crystal  symmetry  case  functional  remark  result
calcium gallium phosphide CaGa2P2  P6_3/mmc  (11-20) surface plane, 5.8-Å-thick slab  PBE+D3  -  work function Φ 4.25 eV
hexagonal close-packed Os  -  +1.5% biaxial strain in the (0001) plane  r²SCAN  -  DOS near EF (about ±0.4 eV) 0.558 states/eV per atom
strontium hafnium lead arsenide Sr2Hf2Pb2As  Cc  -  GGA-PBE  -  DOS near EF (about ±0.4 eV) 0.650 states/eV per atom
WMoSTe3  Cm  2D sheet, 2-layer-thick film  HSE06@PBE  doubtful  EA 4.01 eV